{"compound": "the reaction Si(CH3)2(OC(CH3)(CHC(CH3)(O)))* → Si(CH3)(OC(CH3)(CHC(CH3)(O)))* + CH3* on Pt(111)", "method": "rev-vdW-DF2", "stretched Si-C bond length in the TS geometry (bond breaking) [angstrom]": 2.05, "magnitude of the TS imaginary frequency with the slab atoms held fixed [cm-1]": 126, "net Bader charge on the adsorbate in the activated complex [e]": 0.67, "E_ZPE(TS) − E_ZPE(IS) [eV]": -0.03}
{"compound": "elementary step cyclo[CH(SiCl)CHCHCHCH]* → (Cp)* + SiCl* on Mo/Si-terminated (110) tetragonal MoSi2", "method": "rev-vdW-DF2", "stretched Si-C bond length in the TS geometry (bond breaking) [angstrom]": 2.48, "magnitude of the TS imaginary frequency with the slab atoms held fixed [cm-1]": 104, "net Bader charge on the adsorbate in the activated complex [e]": -1.03, "E_ZPE(TS) − E_ZPE(IS) [eV]": -0.02}